Simulation summary

r2SCAN-D4/SMD//B3LYP-D4 run on the aqueous cleavage of the Si-N bond of Si(NH2)3-N(SiH3)2 (a cluster model of silicon nitride) by water (helped by H3PO4), 3 further explicit waters, etchant at 1 mol/L, associative path (remark: this method missed its lab check; in ωB97M-V/SMD it lies below a neighboring minimum, so is no barrier from that side) finished: G(TS5) − G(separated reactants) for H transfer at 25 °C = -60.5 kJ mol⁻¹
LC-ωPBE-D3(BJ)/SMD//B3LYP-D4 run on aqueous etching reaction in which HF acts with HCl to split the Si–N bond of Si(NH₂)F₂-N(SiH₃)₂ (a model cluster for Si3N4), 3 additional explicit water molecules, 1 M preassociated etchant, associative pathway (remark: this method missed its lab check; a structure keeps a stray imaginary mode) finished: G_rel of the 5th TS (Si-N bond scission, T = 25 °C, referenced to separated reactants) = -51.9 kJ mol⁻¹